Computed values

Al3C2NTi6 (Cm) was studied in optB86b-vdW (remark: doubtful: it includes the strain energy of another functional's geometry), where its E_mix (ref. Ti2AlN and Ti2AlC, both R3m) equals -8.524 meV atom⁻¹.